r²SCAN+rVV10 gives the etch step (*Ge)(*GeH)2Ge• + NF3(g) → (*Ge)(*GeH)2GeF + NF2(g) (the dangling bond taking F from NF3) on H-terminated Ge(110) (one H per surface Ge atom) (1.36 nm² cell) (remark: not checked against measurements) an adsorption energy ΔE_ads of the unreacted species (more negative = more strongly bound) of -0.15 eV, a ΣE(isolated products) − ΣE(isolated reactants) of -2.32 eV, an energy of the adsorbed products relative to the separated reactants of -2.47 eV and a desorption energy E_des of the volatile product of 0.15 eV.

r²SCAN+rVV10 gives the reaction (O)2SiHCl* + H2O → (O)2SiH(OH)* + HCl (co-reactant's ligand exchange; following O-H* + SiHCl3 → O-SiHCl2* + HCl and then O-H* + O-SiHCl2* → (O)2SiHCl* + HCl; the grafted Si is bonded to two O of the surface) on amorphous SiO2 with a surface OH density of 4.1 nm⁻² (1.45 nm² cell) (remark: not checked against measurements; one patch of a glass that a learned potential made) a binding energy of the reactant to the surface (negative if bound) of -0.59 eV, a final-state energy with the by-product desorbed, referenced to the isolated reactants of -0.19 eV, an energy of the separated products relative to the separated reactants for the best site identified of -0.29 eV, a ΔE (separated reactants → adsorbed products, before desorption) of -0.53 eV and a desorption energy of the gaseous byproduct of 0.35 eV.

HSE06-D3(BJ)//r²SCAN+rVV10 with a CCSD(T) cluster correction predicts that the etch step (*Si)3SiBr + Cl(g) → Si-Cl-Si, with the radical bridging the two atoms whose bond has parted (Cl• breaking the Si-Si back bond) on Si(111) with one Br on each top Si atom (1.15 nm² cell) (remark: not checked against measurements; the gas has taken charge in one state, which semilocal DFT tends to put too low; without the halogen atom's spin-orbit coupling) has an adsorption energy E_ads prior to reaction, with negative values for exothermic adsorption of -0.15 eV.